Mg2Cd3SSe4 (space group R3m), -0.75% (0001) biaxial strain
functional: DFT-r2SCAN
minimum optical phonon frequency ω_min at the Γ point (imaginary modes negative): 25.68 cm⁻¹
one-third of the trace of the high-frequency dielectric tensor: 5.333
long-wavelength index of refraction (isotropic average): 2.309

laitakarite (Bi4Se3) (space group R-3m), -1.5% uniaxial strain along [1-100]
functional: GFN1-xTB (tight binding)
minimum optical phonon frequency ω_min at the Γ point (imaginary modes negative): 24.64 cm⁻¹

LaCu5 (space group F-43m)
functional: optB86b-vdW
minimum optical phonon frequency ω_min at the Γ point (imaginary modes negative): 86.34 cm⁻¹

VIr2Zn (space group P4/mmm), +1% biaxial strain in the (001) plane
functional: DFT-r2SCAN
minimum optical phonon frequency ω_min at the Γ point (imaginary modes negative): 84.85 cm⁻¹

Sn2Si2Ge (space group R3m), -0.8% uniaxial strain along [0001]
functional: DFT-PBEsol
minimum optical phonon frequency ω_min at the Γ point (imaginary modes negative): 34.77 cm⁻¹

Ti3WAl2 (space group P-3m1)
functional: DFT-HSE06
minimum optical phonon frequency ω_min at the Γ point (imaginary modes negative): 144.8 cm⁻¹

Ga5P4Sb (space group Imm2)
functional: PET-OMAD-S (machine-learned potential)
minimum optical phonon frequency ω_min at the Γ point (imaginary modes negative): 59.11 cm⁻¹

Ca4TeSe3 (space group R-3m), at the lattice parameters of Sr4TeSe3
functional: DFT-PBEsol
minimum optical phonon frequency ω_min at the Γ point (imaginary modes negative): 48.46 cm⁻¹
one-third of the trace of the high-frequency dielectric tensor: 5.809
long-wavelength index of refraction (isotropic average): 2.410
extraordinary minus ordinary refractive index: -0.009